{"compound": "quartz (silica)", "space_group": "#154", "system": "Hf–P defect pair (Hf_Si–P_Si), charge 0, spin 1/2, about C1 symmetry, nucleus: O with 1 P at 1.60 Å and 1 Si at 1.64 Å, 1.6 Å from the atom with the most spin", "method": "HSE06", "remark": "this charge is never the stable one", "¹⁷O A-tensor eigenvalue of smallest magnitude [MHz]": -37.5, "¹⁷O A-tensor eigenvalue of intermediate magnitude [MHz]": -37.7, "largest-magnitude principal value of the ¹⁷O hyperfine tensor [MHz]": -54.5, "A_iso^core(¹⁷O) [MHz]": 3.45}
{"compound": "layered hexagonal AlN alloyed with Zn and Si (16.7% and 16.7% of the cation sublattice, respectively), flat layers imposed", "system": "wz (0001) in-plane lattice, ε_∥ = -2%, 1 SQS, Al32Zn8Si8N48", "method": "r2SCAN+rVV10", "ECN(N)": 3.3, "average first-shell bond length of N [Å]": 1.780}
{"compound": "monoclinic hafnia", "system": "Nb–Si defect pair (Nb_Hf–Si_Hf), charge 0, spin 1/2, about C1 symmetry, nucleus: Hf with 7 O at 2.05 to 2.25 Å, 3.42 Å from the atom with the most spin", "method": "r2SCAN on HSE06 geometries", "remark": "hardly checked against measurements for such a metal; the isotropic part lacks core polarization", "isotropic hyperfine coupling constant of ¹⁷⁷Hf [MHz]": 13.0, "¹⁷⁷Hf dipolar HFC A_dip (A∥ = A_iso + 2A_dip) [MHz]": -0.23}
{"compound": "β-Si3N4(0001) with respective NH2 and NH surface densities of 6.0 and 6.0 nm⁻²", "system": "reaction N-H* + Pt(MeCp)Me3 → N-Pt(MeCp)Me2* + CH4 (first ligand exchange), lateral cell size 1.50 nm²", "method": "RPBE//r2SCAN+rVV10", "remark": "not checked against measurements", "reactant adsorption energy (negative if bound) [eV]": 0.36, "ΔE from infinitely separated reactants to infinitely separated products [eV]": 1.28, "final-state energy with the by-product desorbed, referenced to the isolated reactants (best site found) [eV]": 1.10, "reaction energy ΔE from non-interacting reactants to adsorbed products, desorption not included [eV]": 1.21, "ΔE_des (gaseous product) [eV]": 0.07}
{"compound": "amorphous Ga-Zn-O with Ga:Zn = 1:1", "system": "O atom (bonded to 2 Ga and 1 Zn at 1.83 to 1.98 Å), defect-free, melt-quenched sample 5", "method": "r2SCAN with semicore states", "remark": "such values missed their lab check; a learned potential made the glass", "nuclear quadrupole coupling constant C_Q of ¹⁷O [MHz]": 5.34}
{"compound": "amorphous TiSi2O6", "system": "reaction Si-O + NH3 → Si-NH2 + H-O of one molecule with one Si-O bond, at one 1.61 Å bond picked as typical, with the attacked Si bonded to 4 O, and the leaving O to 2 Si at an angle of 134° to the bond, at the transition state", "method": "r2SCAN+rVV10", "remark": "a learned potential made the glass; other bonds change too; the attacked bond doesn't fully break", "imaginary wavenumber ν̃‡ with the spectator glass atoms fixed [cm^-1]": 196, "distance between the attacked Si and the leaving O [Å]": 1.80, "Si(attacked)–N(molecule) distance [Å]": 2.38, "interatomic distance between the reacting molecule's N and the migrating H [Å]": 1.81, "distance d(O–H) between the leaving and transferred atoms [Å]": 1.00}
{"compound": "short-circuited RuO2(100)/Hf0.5Zr0.5O2(001)/RuO2(100) capacitor with a polar Pca2_1 film and O-terminated electrodes", "system": "8 cation planes thick, ordered alloy, rutile RuO2 strained to fit the film, abrupt single-domain model, polarization counted from cubic fluorite, with 1/2 O added and 1/2 H added for each outermost cation at its top interface, at the bottom electrode", "method": "PBEsol on r2SCAN+rVV10 geometries", "remark": "the same calculation in r2SCAN+rVV10 missed its lab check; sensitive to spin; includes any change in the interface's bonding", "ferroelectric modulation of the electron barrier height (polarisation away from minus towards the electrode) [eV]": 1.39}
{"compound": "Ru monomer at a close-packed step on Pd(100)", "method": "transition-state theory on RPBE with PBEsol's prefactor", "remark": "the same calculation in r2SCAN+rVV10 missed its lab check on barriers; the adatom is metastable, as it's lower once it enters or rearranges the surface; the slab's magnetism may be an artefact", "hop-over (roll-over) step-descent rate per path at 25 °C [s⁻¹]": 1e-09, "hop-over (roll-over) step-descent rate per path at 100 °C [s⁻¹]": 2.1e-05, "hop-over (roll-over) step-descent rate per path at 250 °C [s⁻¹]": 1.8, "hop-over (roll-over) step-descent rate per path at 400 °C [s⁻¹]": 970}
{"compound": "gaseous BMe(AsH3)", "system": "name: (arsine)(methyl)boron", "method": "binary-encounter-Bethe (BEB) theory on G0W0 levels//ωB97X-D3(BJ)", "remark": "not checked against measurements; a ground state's spin is unsure", "electron energy at which the ionization cross section peaks [eV]": 60}
{"compound": "the aqueous cleavage of the Ta-O bond of TaO(OH)2-OTaO(OH)2 (a cluster model of Ta2O5) by water", "system": "no further explicit waters, etchant at 1 mol/L, hydrolysis", "method": "LC-ωPBE-D3(BJ)/SMD//B3LYP-D4", "remark": "this method missed its lab check; the change with temperature is unreliable; the metal has fewer neighbors than in many solids, so may react far more easily than its film; the metal may hold too few waters; ωB97M-V's barriers on metals are below measured ones; forms with a further bridge, which can be much lower, were left out", "log₁₀(k_TST/s⁻¹) per bond (pure H₂O, 80 °C)": 5.5, "log₁₀(k_TST/s⁻¹) per bond (pure H₂O, 160 °C)": 6.7}
{"compound": "nickel interstitial in amorphous Nb2O5", "system": "E_F = (E_VBM + E_CBM)/2", "method": "DD-PBE0 on r2SCAN geometries", "remark": "not checked against measurements; a learned potential made the glass", "lowest-energy charge state [e]": 2}
{"compound": "AlSb (aluminum antimonide)", "space_group": "#216", "system": "Cd on Al's site at the Sb core of the 30° Shockley partial, Burgers vector 1/6⟨112⟩, line along ⟨110⟩, glide plane (111), core structure: glide set, with its core atoms paired along the line, one defect per 17.5 Å of line", "method": "HSE06 on r2SCAN geometries", "remark": "the same calculation in r2SCAN missed its lab check in Si; includes the potential of a charged line, which depends on the cell", "defect–dislocation interaction energy at defect charge q = -1, with attraction counted as positive [eV]": 0.45}
{"compound": "SiBrI2* on Si-terminated Mo5Si3(110)", "method": "rev-vdW-DF2", "q_ads (Bader) [e]": -0.51, "work-function difference between the surface with and without the adsorbate, one adsorbate per 1.01 nm² [eV]": -0.23, "maximum harmonic vibrational wavenumber of the adsorbate [cm^-1]": 271}
{"compound": "trimethylchlorosilane (TMCS) on a bare (110)-oriented GaP substrate", "system": "molecular adsorption, coverage 0.80 nm⁻²", "method": "HSE06-D3//r2SCAN+rVV10", "remark": "the same calculation in r2SCAN+rVV10 missed its lab check", "adsorption energy, negative when adsorption is favourable [eV]": -0.81}
{"compound": "GaMe3 adsorbed on chlorinated α-Al2O3(0001), with 5.1 terminal Cl and 5.1 bridging OH per nm²", "system": "molecular adsorption, coverage 0.73 nm⁻²", "method": "RPBE-D3//r2SCAN+rVV10", "remark": "not checked against measurements", "adsorption energy, negative when adsorption is favourable [eV]": -0.33}
{"compound": "atomic H adsorbed on Al/Sc-terminated Al3Sc(111) precovered with 2.5 Me-amd per nm²", "system": "2.03 nm² cell, Me-amd: N,N'-dimethylacetamidinate", "method": "r2SCAN+rVV10//rev-vdW-DF2", "remark": "the same calculation in rev-vdW-DF2 missed its lab check on clean surfaces", "reaction energy of formation from gaseous H2 [eV]": -0.43}
{"compound": "N2O adsorbed on bare AlN(10-10)", "system": "coverage 1.08 per nm², intact", "method": "r2SCAN+rVV10", "d_min(O_ads-Al_surf) [Å]": 1.80, "shortest bond length between adsorbate N and surface N [Å]": 1.44, "largest-magnitude change in N-O bond length on adsorption (signed) [Å]": 0.184, "largest Δd(N-N) on adsorption [Å]": 0.121}
{"compound": "(0001) LaF3 surface", "system": "ligand transfer F* + BF2Cl → Cl* + BF3, which hands Cl to a top La atom (originally bonded to 9 F), A = 1.33 nm² per surface cell", "method": "transition-state theory on r2SCAN+rVV10", "remark": "this method missed its lab check on barriers; a higher saddle may lie on the way; a lower path may exist; the products lie above the transition state", "log10 of the surface reaction rate constant in s⁻¹ at 150 °C, from the adsorbed state": 9.3, "log10 of the surface reaction rate constant in s⁻¹ at 250 °C, from the adsorbed state": 10.1, "log10 of the surface reaction rate constant in s⁻¹ at 350 °C, from the adsorbed state": 10.6}
{"compound": "amorphous In-Zn-O with In:Zn = 1:5", "system": "Zn atom (with a share of the trapped electrons; neighbours O at 1.96 and 2.02 Å; H at 1.76 Å; nearest metal Zn at 2.51 Å; 1.71 Å from the defect) at an O vacancy with one H 2.7 Å away (charge -1; as H on metal; the missing O was bonded to 4 Zn; the metals nearest to the vacant site are Zn at 1.6 Å, Zn at 1.7 Å, Zn at 1.7 Å, Zn at 2.8 Å and Zn at 3.1 Å)", "method": "r2SCAN", "remark": "such values missed their lab check; a learned potential made the glass; metals trap two of the electrons, and in HSE06 such forms are almost never as stable as charge +1", "⁶⁷Zn NQCC (C_Q) [MHz]": 10.5, "electric-field-gradient (EFG) asymmetry η": 0.83}
{"compound": "Si3N4/Si(001)", "system": "Si atom (bonded to 4 Si at 2.35 to 2.38 Å; 3.8 Å from the defect's centre; 9.3 Å into the Si from the interface) at a Si vacancy (charge 0; 9.3 Å into the Si from the interface) in a stack", "method": "r2SCAN ΔSCF on HSE06 geometries", "remark": "atoms' shifts narrowly missed their lab check; one small model of the interface; the frozen core made Si's shifts 12% too large in test molecules", "binding-energy shift of the Si 2p photoemission line from its mean position in the defect-free Si interior [eV]": -0.13}
{"compound": "fluorinated m-ZrO2(001) (7.5 bridging F nm⁻²)", "system": "recoil ejection of Zr from the surface, Zr kicked along the outward surface normal with 13.94 eV, bonded by 4 Zr-O and 2 Zr-F bonds, 1.14 Å beneath the topmost atom, 1.07 nm² supercell, T = 0 K, single trajectory", "method": "r2SCAN molecular dynamics", "ejection angle from the surface normal as the ZrF2O clears the surface [°]": 28, "lateral kinetic energy of ZrF2O as it clears the surface [eV]": 0.16, "rotational and vibrational kinetic energy of ZrF2O on leaving the surface [eV]": 2.20, "slab kinetic energy as ZrF2O clears the surface [eV]": 1.55, "largest slab-atom displacement at the moment the ejected ZrF2O comes clear [Å]": 0.97}
{"compound": "the reaction Al(Me-amd)(CH3)2* → Al(CH3)2* + Me-amd* on Al/Cu-terminated η2-CuAl(001) (axes b < c < a)", "system": "Me-amd: N,N'-dimethylacetamidinate", "method": "r2SCAN+rVV10//rev-vdW-DF2", "remark": "the same calculation in rev-vdW-DF2 missed its lab check; no saddle was found on the path", "energy of the highest point on the proposed path relative to the adsorbed reactant [eV]": 0.20, "barrier along the proposed path, relative to the gas-phase reactant [eV]": -1.79}
{"compound": "amorphous 1:3:6 indium-gallium-zinc oxide", "system": "Ga atom (bonded to 4 O; 3.60 Å from the defect) at an O vacancy (charge 0; the missing O was bonded to 1 Ga and 3 Zn; nearest metals Zn at 1.7 Å, Zn at 1.7 Å, Zn at 1.9 Å, Ga at 2.1 Å and Ga at 3.3 Å)", "method": "HSE06 on r2SCAN geometries", "remark": "such values missed their lab check; a learned potential made the glass", "gallium-71 quadrupolar coupling C_Q [MHz]": 9.7}
{"compound": "single O adatom on clean InAs(110)", "method": "transition-state theory on rev-vdW-DF2 with r2SCAN+rVV10's prefactor", "remark": "the same calculation in r2SCAN+rVV10 missed its lab check on barriers; the saddle lies beneath the surface", "k_hop,2 per path, second-easiest direction (T = 25 °C) [s⁻¹]": 2e-14, "k_hop,2 per path, second-easiest direction (T = 100 °C) [s⁻¹]": 4.4e-09, "k_hop,2 per path, second-easiest direction (T = 250 °C) [s⁻¹]": 0.0055, "k_hop,2 per path, second-easiest direction (T = 400 °C) [s⁻¹]": 13}